amorphous In-Ga oxide (In:Ga = 2:1), defect-free, quenched sample 8 by HSE06 ΔSCF on r2SCAN geometries (remark: such values missed their lab check; a learned potential made the glass) → change in the mean binding-energy difference O 1s less In 3d (relative to crystalline In2O3) 0.03 eV, change in the mean binding-energy difference O 1s less Ga 2p (relative to crystalline β-Ga2O3) -0.39 eV
amorphous phase of In-Ga-Zn-O with 2:3:1 cation stoichiometry, sample 4, generated by quenching, no defect introduced by LAK ΔSCF on r2SCAN geometries (remark: such values missed their lab check; a learned potential made the glass) → change in the mean binding-energy difference O 1s less In 3d (relative to crystalline In2O3) 0.11 eV, change in the mean binding-energy difference O 1s less Ga 2p (relative to crystalline β-Ga2O3) -0.18 eV, change in the mean binding-energy difference O 1s less Zn 2p (relative to crystalline ZnO) -0.12 eV
non-crystalline In-Ga oxide of metal composition In:Ga = 1:5, in the absence of defects by HSE06 ΔSCF on r2SCAN geometries (remark: such values missed their lab check; a learned potential made the glass) → change in the mean binding-energy difference O 1s less In 3d (relative to crystalline In2O3, highest of 8 quenched samples) 0.41 eV, scatter (1σ) of the change in the mean binding-energy difference O 1s less In 3d (over 8 quenched samples) 0.1 eV
non-crystalline In-Zn oxide of metal composition In:Zn = 1:2, sample 5, generated by quenching, no defect introduced by LAK ΔSCF on r2SCAN geometries (remark: such values missed their lab check; a learned potential made the glass) → change in the mean binding-energy difference O 1s less In 3d (relative to crystalline In2O3) -0.05 eV, change in the mean binding-energy difference O 1s less Zn 2p (relative to crystalline ZnO) -0.55 eV
amorphous phase of In-Ga-Zn-O with 5:1:3 cation stoichiometry, in the absence of defects by r2SCAN ΔSCF (remark: such values missed their lab check; a learned potential made the glass) → change in the mean binding-energy difference O 1s less In 3d (relative to crystalline In2O3, highest of 6 quenched samples) 0.10 eV, scatter (1σ) of the change in the mean binding-energy difference O 1s less In 3d (over 6 quenched samples) 0.05 eV, change in the mean binding-energy difference O 1s less Zn 2p (relative to crystalline ZnO, mean over 6 quenched samples) -0.47 eV, change in the mean binding-energy difference O 1s less Zn 2p (relative to crystalline ZnO, lowest of 6 quenched samples) -0.59 eV, change in the mean binding-energy difference O 1s less Zn 2p (relative to crystalline ZnO, highest of 6 quenched samples) -0.39 eV, scatter (1σ) of the change in the mean binding-energy difference O 1s less Zn 2p (over 6 quenched samples) 0.09 eV
amorphous phase of In-Ga-Zn-O with 3:2:1 cation stoichiometry, sample 3, generated by quenching, no defect introduced by r2SCAN ΔSCF (remark: such values missed their lab check; a learned potential made the glass) → change in the mean binding-energy difference O 1s less In 3d (relative to crystalline In2O3) 0.11 eV, change in the mean binding-energy difference O 1s less Ga 2p (relative to crystalline β-Ga2O3) -0.37 eV, change in the mean binding-energy difference O 1s less Zn 2p (relative to crystalline ZnO) -0.31 eV